Simulation summary

DFT (PBEsol) predicts that a Sb(Si) center in monoclinic EuPt2Si2 (europium platinum silicide) [C2/m] (1 of 12 replaced) has a substitutional energy of 0.87 eV.